1. Mn3Ru3Sn2 [P-6m2]: r2SCAN meta-GGA formation energy per atom -0.04 eV atom⁻¹
2. Al<sub>12</sub>ScNi<sub>7</sub>Be<sub>2</sub>Na<sub>2</sub>O<sub>36</sub> [P3]: r2SCAN meta-GGA formation energy per atom -2.41 eV atom⁻¹
3. MnW<sub>4</sub>Si<sub>2</sub> [C2/c]: r2SCAN meta-GGA ρ 14.31 g/cm³, formation energy with respect to competing phases 35 meV atom⁻¹, cohesive energy E<sub>c</sub> 6.49 eV atom⁻¹, DOS(E<sub>F</sub>) 0.59 per eV per atom
4. V<sub>2</sub>Nb<sub>3</sub>Ge [Fd-3m]: r2SCAN meta-GGA ρ 7.78 g/cm³, formation energy with respect to competing phases 121 meV atom⁻¹, cohesive energy E<sub>c</sub> 5.59 eV atom⁻¹, DOS(E<sub>F</sub>) 0.94 per eV per atom
5. MgSi<sub>3</sub> [Cmcm]: r2SCAN meta-GGA formation energy per atom 0.00 eV atom⁻¹
6. Nb<sub>5</sub>Te<sub>4</sub> [I4/m]: r2SCAN meta-GGA formation energy per atom -0.44 eV atom⁻¹
7. InGe<sub>14</sub>Sb [F-43m]: r2SCAN meta-GGA formation energy per atom 0.06 eV atom⁻¹
8. Nb<sub>2</sub>SiO<sub>7</sub> [F222]: r2SCAN+rVV10 magnetization M 0.00 μB/atom
9. FePd3Ge4 [Pm], double counting: fixed, bands: r2scan, kelvin: 600: r2SCAN+DMFT at 600 K with a fixed double counting proportion of states on the magnetic ions at the poorer edge of the DMFT band gap, defined as 0 if the gap is absent or set by a broad band 0.00 %
10. WSc<sub>3</sub>N<sub>5</sub> [R-3m]: r2SCAN meta-GGA magnetization M 0.00 μB/atom
11. BeLi<sub>2</sub>GeO<sub>4</sub> [C222<sub>1</sub>]: r2SCAN+rVV10 average volume per atom 9.5 Å3/atom
12. CaBaSi [P-62m]: r2SCAN+rVV10 formation energy per atom -0.49 eV atom⁻¹
13. AlDy<sub>2</sub>FrO<sub>5</sub> [P2<sub>1</sub>/c]: r2SCAN meta-GGA formation energy per atom -3.31 eV atom⁻¹
14. Hf6CrMn3Ga2N2 [Ima2]: r2SCAN+DMFT at 600 K with a fixed double counting, paramagnetic paramagnetic DMFT band gap 0.0 eV, DMFT instantaneous local magnetic moment 2.62 μB, local magnetic moment at long times in dynamical mean-field theory 1.76 μB
15. Sc<sub>2</sub>Ge [Pmma]: r2SCAN meta-GGA average volume per atom 20.8 Å3/atom
16. TlPd<sub>6</sub>NiH<sub>2</sub> [P4/mmm]: DFT (PBEsol) K<sub>0</sub> 180 GPa